- cleavage of the Ge-Ge linkage in the Ge cluster model GeH(OH)2-GeH3 by aqueous F⁻ together with NH4⁺, 3 additional explicit water molecules, 1 M preassociated etchant, alternative associative pathway, not the lowest path found: ωB97M-V/SMD//B3LYP-D4 (remark: this method missed its lab check; ωB97M-V's barriers for Ge and SiGe are far above those from measured etch rates) maximum Gibbs energy rise from the reactants or any minimum to a later transition state at 25 °C 125.0 kJ mol⁻¹
- Y/V co-substituted Pca2₁ ZrO2 (Y on 6.25% of cation sites, V on 6.25% of cation sites), 0 GPa, Zr28Y2V2O64 quasirandom supercell, single configuration: DFT-LDA (remark: not checked against measurements) a lattice parameter 5.234 Å, unit-cell parameter b 5.012 Å, c-axis lattice constant 5.044 Å
- P42/nmc tetragonal Hf0.5Zr0.5O2, Sc on 12.5% of cation sites, compensating O vacancies on 3.12% of O sites, on a (001) polar-phase template at -2% epitaxial strain, in its own energetically favored orientation, one Hf14Zr14Sc4O62 quasirandom configuration: r²SCAN+rVV10 (remark: this method missed its lab check; the polar phase is strongly distorted) relative energy (polar Pca2_1 film = 0) -7.7 meV per formula unit
- solid Ba(C14H23)2(thf) (C14H23 has SMILES CC(C)c1cc(C(C)C)c(C(C)C)[cH-]1), hypothetical C2/c molecular crystal with 2 formula units in the primitive cell, packing taken from the Sr analog: rev-vdW-DF2 (remark: this method missed its lab check on differences between like compounds; melting and decomposition are ignored; this method overstates metal-organics' vapor pressures, on average over tenfold; this functional's sublimation energies depend on the pseudopotentials) log10 of the vapor pressure in Pa at 25 °C -11.5, log10 of the vapor pressure in Pa at 200 °C 0.4, log10 of the vapor pressure in Pa at 250 °C 2.3, log10 of the vapor pressure in Pa at 300 °C 3.8, T_sub(P_vap = 1 Torr) 519 K
- fluorine-terminated bixbyite-type In2O3(111) with a F surface density of 3.4 nm⁻², reaction In* + 3 F* + 3 Hdmae(g) → In vacancy + In(dmae)3(g) + 3 HF(g) (dmae = 2-dimethylaminoethoxide) at a top In atom (originally bonded to 3 O and 3 F), 1.78 nm² supercell: r²SCAN+rVV10 (remark: this method missed its lab check on which materials etch) total reaction energy per atom removed 5.70 eV
- chd adsorbed on Ru(0001) precovered with 1.3 hfac per nm², 1.59 nm² cell, chd: 1,3-cyclohexadiene, hfac: hexafluoroacetylacetonate: optB88-vdW//rev-vdW-DF2 (remark: the same calculation in rev-vdW-DF2 missed its lab check on clean surfaces; the clean surface's cell may differ in width) change in adsorption energy relative to the clean surface (positive = weaker binding) -0.34 eV
- 2H-aluminum nitride, H_i–Hf_Al complex, charge 0, Cs symmetry, local vibrational mode: the 2nd highest of 3: RPBE at r²SCAN's lattice harmonic vibrational wavenumber 1451 cm⁻¹
- P6₃mc phase of GaN with 1.39% of its gallium atoms replaced by yttrium (6.1×10²⁰ cm⁻³), periodically repeated neutral dopants, lattice constants fixed at the undoped r2SCAN values, no SOC: TASK on r²SCAN geometries (remark: not checked against measurements) doped-to-undoped conduction band velocity ratio at the filling level for one electron per dopant, corrected for supercell band folding 1, Bloch character of the unfolded conduction band at the filling level for one electron per dopant atom 98 %, Y contribution to the conduction band at the energy reached by filling it with one electron per dopant 0.4 %, percentage contribution of the replaced atom to the undoped conduction band, at the level it would fill to if each dopant gave one electron 0.5 %
- amorphous-phase GeSe, reaction Ge-Ge + H2 → Ge-H + H-Ge of one molecule with one Ge-Ge bond, for cleavage of one 2.7 Å bond chosen for its low TS energy, with attack on Ge bound to 3 Se and 1 Ge, the leaving-group Ge joined to 2 Se and 2 Ge at 101°, 113° and 127° to the cleaved bond: PBE0-D3(BJ) on r²SCAN+rVV10 geometries (remark: not checked against measurements; a learned potential made the glass; other bonds change too) pre-reactive complex energy relative to the separated reactants (free molecule and empty glass) 0.33 eV
- zinc-blende boron nitride, Mg_B–C_N complex, -1 charge state, S = 1/2, near-C3v symmetry: r²SCAN on HSE06 geometries total boron spin population 0.01 electrons, total carbon spin population 0.64 electrons, total magnesium spin population 0.09 electrons, total nitrogen spin population 0.26 electrons
- TaCl5 adsorbed on chlorinated monoclinic HfO2(-111), with 2.3 terminal Cl and 6.9 bridging Cl per nm², coverage 0.76 per nm², intact: rev-vdW-DF2//r²SCAN+rVV10 (remark: not checked against measurements) adsorption energy, defined as E(adsorbate/surface) − E(surface) − E(free adsorbate) -0.57 eV
- amorphous In-Ga oxide (In:Ga = 2:1), O atom (bonded to 2 In and 1 Ga at 1.86 to 2.06 Å), defect-free, quenched sample 3: r²SCAN with semicore states (remark: such values missed their lab check; a learned potential made the glass) NQCC C_Q for ¹⁷O 4.86 MHz